We ran PBEsol on HSE06 geometries on Ga on Zr's site next to Ge on Zr's site in monoclinic ZrO2 (space group P21/c) (charge 0, spin 1/2, about C1 symmetry, nucleus: Zr with 7 O at 2.09 to 2.25 Å, 3.36 Å from the atom with the most spin) (remark: a lower, rearranged state exists) and found that its quadrupolar coupling constant of ⁹¹Zr is -23.7 MHz and its net unpaired spin inside the atomic Voronoi polyhedron is -0.003 electrons.